At the r²SCAN+rVV10 level, the (11-20) surface plane of trigonal Ag3Co4Ir [P3m1, trigonal] (film thickness 6.7 Å) shows a net magnetization of 1.06 μB per atom. According to MACE-MPA-0+D3(BJ) (machine-learned potential), monoclinic Cd3PbSe4 [Pm, monoclinic] has a heat of formation of -0.49 eV atom⁻¹. At the HSE06 level, the (11-20) surface plane of hexagonal OSc3 [P6322, hexagonal] (film thickness 11.1 Å) shows a WF of 2.91 eV. At the HSE06 level, the point defect Te(As) in a sheet of AsP3 (site fraction 1/12) (remark: doubtful) shows an electron affinity of 4.17 eV. According to r²SCAN, a neutral vanadium-on-ruthenium antisite in cubic PdRuV6 [Pm-3, cubic] (32 atoms/cell) has a DOS within ~0.4 eV of E_F of 0.922 states/eV per atom. According to r²SCAN, the (11-20) surface of Ba2Pt [R-3m] (9.0 Å film) has a nearest-neighbor distance averaged over all atoms of 2.997 Å, a slab thickness between the outermost nuclei of 6.790 Å and a shortest interatomic distance of 2.967 Å. At the HSE06 level, the (100) surface plane of tetragonal GaSeZr [P4/nmm, tetragonal] (film thickness 7.3 Å) shows a WF of 4.34 eV. At the HSE06 level, Na2Nb2Se3S [P3m1] shows a conduction-band effective mass of 0.54 m0.